Computed values

Crystal; Space group; System; Functional; Distance between the Be-P neighbours that the load stretches most (at 0% shear strain) [Å]; Distance between the Be-P neighbours that the load stretches most (at 1.4% shear strain) [Å]; Distance between the Be-P neighbours that the load stretches most (at 3.5% shear strain) [Å]; Distance between the Be-P neighbours that the load stretches most (at 7% shear strain) [Å]; Distance between the Be-P neighbours that the load stretches most (at 10.5% shear strain) [Å]; Distance between the Be-P neighbours that the load stretches most (at 14% shear strain) [Å]
InP; F-43m, #216; ordered alloy formed by replacing 1 out of every 8 In atoms with Be, charge-neutral In7BeP8 cell with F-43m symmetry, sheared on the (111) plane in the [11-2] direction, remaining stresses relaxed to zero; r²SCAN; 2.281; 2.282; 2.283; 2.287; 2.292; 2.300